First-principles data

cesium iron plutonium chloride CsFe2PuCl8 (No. 5) | r2SCAN+U+rVV10 | calculated band gap 1.13 eV
rubidium gold thallium antimonide RbAuTlSb (No. 38) | HSE06 | calculated band gap 0.00 eV
CaO2 (I4/mmm) | GW (G₀W₀@r2SCAN) | calculated band gap 6.42 eV
BaAg6In12 (R-3m) | r²SCAN | calculated band gap 0.00 eV